Calculated properties

We ran HISS+SOC on ordered TaPtSi0.5Ge0.5 (No. 31) (remark: doubtful: it includes the strain energy of another functional's geometry) and found that its TaPtSi–TaPtGe mixing energy (Pnma endmembers as reference) is 2.395 meV/atom.